Computed values

Al2SiO5 [C2/c] | DFT-r2SCAN | shear modulus 156 GPa | Young's modulus 390 GPa; vs measured: Al2SiO5 (sillimanite, Pnma): shear modulus 92.86 GPa (single crystal, 298 K, Hill average from single-crystal elastic constants, Brillouin scattering), Young's modulus 235.9 GPa
HfCuGe2 [P4/nmm] | DFT-r2SCAN | shear modulus 77 GPa | Young's modulus 194 GPa
SrMg2Bi2 [P-3m1] | DFT-r2SCAN | shear modulus 26 GPa | Young's modulus 62 GPa
half-Heusler YNiBi [F-43m] | r²SCAN+rVV10 | shear modulus 57 GPa | Young's modulus 141 GPa
TiFeGe [P-62m], no spin | DFT-r2SCAN | shear modulus 81.7 GPa | Young's modulus 214 GPa
TaAl2 [P6/mmm] | DFT-r2SCAN | shear modulus 46 GPa | Young's modulus 126 GPa
Li3Mg2Zr2B2 [P-6m2] | DFT-r2SCAN | shear modulus 28 GPa | Young's modulus 70 GPa
β-manganese dioxide | DFT-r2SCAN | shear modulus 118.5 GPa | Young's modulus 308 GPa
LiNbO3-type PbZnO3 [R3c] | DFT-r2SCAN | shear modulus 58 GPa | Young's modulus 153 GPa
tetragonal CsAuBr3 perovskite [I4/mmm] | r²SCAN+rVV10 | shear modulus 9 GPa | Young's modulus 23 GPa
TiRh3 [Pm-3m] | DFT-PBE | shear modulus 129 GPa | Young's modulus 326 GPa
NaPF6 (sodium hexafluorophosphate) [R-3] | DFT-r2SCAN | shear modulus 11 GPa | Young's modulus 25 GPa
GdBO3 (gadolinium borate) [P21] | r²SCAN+rVV10 | shear modulus 32 GPa | Young's modulus 87 GPa
FeRuO4 [Cmmm] | r²SCAN+U | shear modulus 91 GPa | Young's modulus 238 GPa
CeB2 [P6/mmm] | DFT-PBE | shear modulus 134 GPa | Young's modulus 310 GPa
HfMnNi2 [Fm-3m] | DFT-r2SCAN | shear modulus 46 GPa | Young's modulus 126 GPa